At the r2SCAN+U shifted to the HSE06 gap level, PaPtFeO6 (#163) shows a static index of refraction (electronic only) of 2.50, an electronic part of the relative permittivity (εel) of 6.25, a 589 nm refractive index of 2.67, a Δn(λ → ∞) of 0.152, an optical anisotropy Δn (589 nm) of 0.154 and a νd of 10.

According to r2SCAN+U shifted to the HSE06 gap, W2Mn2LaSr3O12 (#1) has a static index of refraction (electronic only) of 2.25, an electronic part of the relative permittivity (εel) of 5.08, a 589 nm refractive index of 2.37, a Δn(λ → ∞) of 0.027, an optical anisotropy Δn (589 nm) of 0.189 and a photon energy at which the direct absorption coefficient reaches 1 μm⁻¹ of 1.46 eV.

According to r2SCAN shifted to the HSE06 gap+SOC, Tl5BiS4 (C2/m) has a static index of refraction (electronic only) of 3.63, an electronic part of the relative permittivity (εel) of 13.2, a 589 nm refractive index of 4.47, a Δn(λ → ∞) of 0.030, an optical anisotropy Δn (589 nm) of 0.377 and a photon energy at which the direct absorption coefficient reaches 1 μm⁻¹ of 0.97 eV.

According to r2SCAN shifted to the HSE06 gap, Rb3TeO4F (#215) has a static index of refraction (electronic only) of 1.56, an electronic part of the relative permittivity (εel) of 2.42, a 589 nm refractive index of 1.57, a νd of 44, a photon energy at which the direct absorption coefficient reaches 1 μm⁻¹ of 5.15 eV and a calculated absorption onset relative to the band gap of 0.05 eV.

At the r2SCAN shifted to the HSE06 gap level, MgBi2S4 (#12) shows a static index of refraction (electronic only) of 2.93, an electronic part of the relative permittivity (εel) of 8.56, a 589 nm refractive index of 3.27, a Δn(λ → ∞) of 0.169, an optical anisotropy Δn (589 nm) of 0.219 and a photon energy at which the direct absorption coefficient reaches 1 μm⁻¹ of 2.51 eV.

At the r2SCAN+rVV10 shifted to the HSE06 gap level, 6H-PbI2 (P3m1) shows a static index of refraction (electronic only) of 2.46, an electronic part of the relative permittivity (εel) of 6.05, a 589 nm refractive index of 2.66, a Δn(λ → ∞) of 0.040, an optical anisotropy Δn (589 nm) of 0.058 and a νd of 9.7. Measurements on PbI2 (2H, P-3m1) find an electronic permittivity of 5.9 (along c). Measurements on PbI2 (P-3m1) find a refractive index of 2.7.

At the r2SCAN shifted to the HSE06 gap level, FeCa2H6 (#225) shows a static index of refraction (electronic only) of 1.96, an electronic part of the relative permittivity (εel) of 3.85, a 589 nm refractive index of 2.01, a νd of 33, a photon energy at which the direct absorption coefficient reaches 1 μm⁻¹ of 4.40 eV and a calculated absorption onset relative to the band gap of 0.48 eV.

At the r2SCAN shifted to the HSE06 gap level, ordered Cd0.5Zn0.5Ga2S4 (#81) shows a static index of refraction (electronic only) of 2.32, an electronic part of the relative permittivity (εel) of 5.39, a 589 nm refractive index of 2.43, a Δn(λ → ∞) of 0.001, an optical anisotropy Δn (589 nm) of 0.002 and a νd of 17.

At the r2SCAN shifted to the HSE06 gap level, Na5Li3Ti2S8 (C2/c) shows a static index of refraction (electronic only) of 2.12, an electronic part of the relative permittivity (εel) of 4.48, a 589 nm refractive index of 2.24, a Δn(λ → ∞) of 0.052, an optical anisotropy Δn (589 nm) of 0.068 and a νd of 12.

At the r2SCAN+rVV10 shifted to the HSE06 gap level, AgHgI (Pm) shows a static index of refraction (electronic only) of 3.05, an electronic part of the relative permittivity (εel) of 9.31, a 589 nm refractive index of 3.51, a Δn(λ → ∞) of 0.309, an optical anisotropy Δn (589 nm) of 0.730 and a photon energy at which the direct absorption coefficient reaches 1 μm⁻¹ of 1.09 eV.

At the r2SCAN shifted to the HSE06 gap level, PtF3 (#148) shows a static index of refraction (electronic only) of 2.16, an electronic part of the relative permittivity (εel) of 4.67, a 589 nm refractive index of 2.44, a Δn(λ → ∞) of 0.116, an optical anisotropy Δn (589 nm) of 0.171 and a photon energy at which the direct absorption coefficient reaches 1 μm⁻¹ of 2.79 eV.

At the r2SCAN shifted to the HSE06 gap level, SrTaO2N (Pmn21) shows a static index of refraction (electronic only) of 2.39, an electronic part of the relative permittivity (εel) of 5.72, a 589 nm refractive index of 2.58, a Δn(λ → ∞) of 0.381, an optical anisotropy Δn (589 nm) of 0.631 and a photon energy at which the direct absorption coefficient reaches 1 μm⁻¹ of 2.39 eV.

According to r2SCAN shifted to the HSE06 gap+SOC, RbTl2Np3O12 (R-3m) has a static index of refraction (electronic only) of 2.20, an electronic part of the relative permittivity (εel) of 4.85, a 589 nm refractive index of 2.40, a Δn(λ → ∞) of 0.099, an optical anisotropy Δn (589 nm) of 0.268 and a photon energy at which the direct absorption coefficient reaches 1 μm⁻¹ of 2.29 eV.

According to r2SCAN shifted to the HSE06 gap, Re2PuSr3N8 (#164) has a static index of refraction (electronic only) of 2.63, an electronic part of the relative permittivity (εel) of 6.90, a 589 nm refractive index of 2.92, a Δn(λ → ∞) of 0.132, an optical anisotropy Δn (589 nm) of 0.125 and a photon energy at which the direct absorption coefficient reaches 1 μm⁻¹ of 2.22 eV.

According to r2SCAN shifted to the HSE06 gap, ordered AuGaSe0.5S1.5 (#5) has a static index of refraction (electronic only) of 2.68, an electronic part of the relative permittivity (εel) of 7.19, a 589 nm refractive index of 2.91, a Δn(λ → ∞) of 0.430, an optical anisotropy Δn (589 nm) of 0.523 and a photon energy at which the direct absorption coefficient reaches 1 μm⁻¹ of 2.67 eV.

According to r2SCAN+U+rVV10 shifted to the HSE06 gap, Mn3Na6Cl14 (#143) has a static index of refraction (electronic only) of 1.75, an electronic part of the relative permittivity (εel) of 3.07, a 589 nm refractive index of 1.80, a Δn(λ → ∞) of 0.011, an optical anisotropy Δn (589 nm) of 0.042 and a photon energy at which the direct absorption coefficient reaches 1 μm⁻¹ of 1.85 eV.

At the r2SCAN shifted to the HSE06 gap level, Zn7Sb2O12 (#15) shows a static index of refraction (electronic only) of 1.93, an electronic part of the relative permittivity (εel) of 3.73, a 589 nm refractive index of 1.97, a Δn(λ → ∞) of 0.031, an optical anisotropy Δn (589 nm) of 0.033 and a photon energy at which the direct absorption coefficient reaches 1 μm⁻¹ of 3.56 eV.

According to r2SCAN+rVV10 shifted to the HSE06 gap, BH3Se (#26) has a static index of refraction (electronic only) of 1.87, an electronic part of the relative permittivity (εel) of 3.51, a 589 nm refractive index of 1.91, a Δn(λ → ∞) of 0.237, an optical anisotropy Δn (589 nm) of 0.262 and a νd of 31.

At the r2SCAN shifted to the HSE06 gap level, RaGa2GeS6 (P1) shows a static index of refraction (electronic only) of 2.30, an electronic part of the relative permittivity (εel) of 5.29, a 589 nm refractive index of 2.40, a Δn(λ → ∞) of 0.043, an optical anisotropy Δn (589 nm) of 0.053 and a νd of 18.

At the r2SCAN shifted to the HSE06 gap level, Ga2MnSe2S2 (#5) shows a static index of refraction (electronic only) of 2.40, an electronic part of the relative permittivity (εel) of 5.77, a 589 nm refractive index of 2.54, a Δn(λ → ∞) of 0.025, an optical anisotropy Δn (589 nm) of 0.031 and a νd of 13.

At the r2SCAN+rVV10 shifted to the HSE06 gap level, C35H38O5 (#1) shows a static index of refraction (electronic only) of 1.73, an electronic part of the relative permittivity (εel) of 3.01, a 589 nm refractive index of 1.77, a Δn(λ → ∞) of 0.140, an optical anisotropy Δn (589 nm) of 0.154 and a νd of 30.

At the r2SCAN shifted to the HSE06 gap level, IrCoTi2Li2Ge2 (#115) shows a static index of refraction (electronic only) of 4.12, an electronic part of the relative permittivity (εel) of 17.0, a 589 nm refractive index of 5.67, a Δn(λ → ∞) of 0.033, an optical anisotropy Δn (589 nm) of 0.009 and a photon energy at which the direct absorption coefficient reaches 1 μm⁻¹ of 2.05 eV.

According to r2SCAN+rVV10 shifted to the HSE06 gap, ordered Cs0.8Rb0.2Br (#71) has a static index of refraction (electronic only) of 1.62, an electronic part of the relative permittivity (εel) of 2.61, a 589 nm refractive index of 1.64, a Δn(λ → ∞) of 0.001, an optical anisotropy Δn (589 nm) of 0.001 and a νd of 38.

According to r2SCAN+rVV10 shifted to the HSE06 gap, Mo2WTe2Se4 (#156) has a static index of refraction (electronic only) of 3.66, an electronic part of the relative permittivity (εel) of 13.4, a 589 nm refractive index of 4.29, a Δn(λ → ∞) of 0.807, an optical anisotropy Δn (589 nm) of 1.076 and a photon energy at which the direct absorption coefficient reaches 1 μm⁻¹ of 1.55 eV.

According to r2SCAN shifted to the HSE06 gap, GaY4SbS9 (#41) has a static index of refraction (electronic only) of 2.64, an electronic part of the relative permittivity (εel) of 6.95, a 589 nm refractive index of 2.82, a Δn(λ → ∞) of 0.123, an optical anisotropy Δn (589 nm) of 0.163 and a νd of 11.

At the r2SCAN shifted to the HSE06 gap level, tetragonal perovskite TiPbO3 shows a static index of refraction (electronic only) of 2.37, an electronic part of the relative permittivity (εel) of 5.61, a 589 nm refractive index of 2.46, a Δn(λ → ∞) of 0.023, an optical anisotropy Δn (589 nm) of 0.014 and a νd of 21. As measured, it has a refractive index of 2.75 (tetragonal, at 589 nm) and an electronic permittivity of 7 (300 K).

According to r2SCAN shifted to the HSE06 gap+SOC, SrTlTeI (#160) has a static index of refraction (electronic only) of 2.40, an electronic part of the relative permittivity (εel) of 5.76, a 589 nm refractive index of 2.64, a Δn(λ → ∞) of 0.009, an optical anisotropy Δn (589 nm) of 0.010 and a photon energy at which the direct absorption coefficient reaches 1 μm⁻¹ of 2.74 eV.

According to r2SCAN shifted to the HSE06 gap, Ta4Y10O25 (#6) has a static index of refraction (electronic only) of 2.01, an electronic part of the relative permittivity (εel) of 4.04, a 589 nm refractive index of 2.05, a Δn(λ → ∞) of 0.025, an optical anisotropy Δn (589 nm) of 0.027 and a νd of 39.

According to r2SCAN shifted to the HSE06 gap, ordered LiMg0.5Cd0.5As (#115) has a static index of refraction (electronic only) of 2.89, an electronic part of the relative permittivity (εel) of 8.34, a 589 nm refractive index of 3.30, a Δn(λ → ∞) of 0.002, an optical anisotropy Δn (589 nm) of 0.037 and a photon energy at which the direct absorption coefficient reaches 1 μm⁻¹ of 1.62 eV.

At the r2SCAN shifted to the HSE06 gap level, Li6CuB4O10 (P1) shows a static index of refraction (electronic only) of 1.60, an electronic part of the relative permittivity (εel) of 2.57, a 589 nm refractive index of 1.62, a Δn(λ → ∞) of 0.145, an optical anisotropy Δn (589 nm) of 0.157 and a νd of 53.

At the r2SCAN+rVV10 shifted to the HSE06 gap level, SnGa2BaS6 (#15) shows a static index of refraction (electronic only) of 2.53, an electronic part of the relative permittivity (εel) of 6.42, a 589 nm refractive index of 2.74, a Δn(λ → ∞) of 0.063, an optical anisotropy Δn (589 nm) of 0.139 and a photon energy at which the direct absorption coefficient reaches 1 μm⁻¹ of 1.36 eV.

According to r2SCAN+U shifted to the HSE06 gap, Mn2FrO4 (#2) has a static index of refraction (electronic only) of 2.13, an electronic part of the relative permittivity (εel) of 4.55, a 589 nm refractive index of 2.29, a Δn(λ → ∞) of 0.387, an optical anisotropy Δn (589 nm) of 0.550 and a photon energy at which the direct absorption coefficient reaches 1 μm⁻¹ of 2.21 eV.